DFT results

CoAg2Al2 (R3m), (11-20) surface, 5.6 Å film by DFT-PBEsol → electron work function 4.1 eV
BaSrAg2Zn2 (P-3m1), neutral Ag vacancy, 24-atom cell by TM → electronic DOS in a window of about ±0.4 eV centered on the Fermi energy 0.705 states/eV per atom